DFT results

When SrGeV2O8 (space group No. 147) is calculated with PBEsol (remark: doubtful), the directionally averaged hole effective mass (harmonic mean) is 2.340 m₀.

When B2CSe (space group I-42d) is calculated with LDA, the directionally averaged hole effective mass (harmonic mean) is 0.350 m₀.